DFT results

Crystal; Case; Theory; Remark; log10 of the net turnover frequency in s⁻¹ at 150 °C, neglecting competing reactions; log10 of the net turnover frequency in s⁻¹ at 250 °C, neglecting competing reactions; log10 of the net turnover frequency in s⁻¹ at 350 °C, neglecting competing reactions
methyl-terminated amorphous SiO₂ with residual OH (2.8 Si-CH₃ and 1.4 OH per nm²), a model of SiOCH; "reaction O-[C3H9Si]* + Ru(EtCp)2 → O-Ru(EtCp)* + [C3H9Si]EtCp (Ru(EtCp)2 = bis(ethylcyclopentadienyl)ruthenium) at a full inhibitor layer of (dimethylamino)trimethylsilane (bound by SiMe3(NMe2) + H* → SiC3H9* + C2H7N; 0.7 per nm²), supercell area 1.45 nm², p_gas = 10 Pa"; transition-state theory on rev-vdW-DF2//r2SCAN+rVV10; "not checked against measurements; a higher saddle may lie on the way; from a constrained structure, not a true saddle; one patch of a glass that a learned potential made; the slab may have a lower form; with estimated vibrations"; -38.2; -31.1; -26.3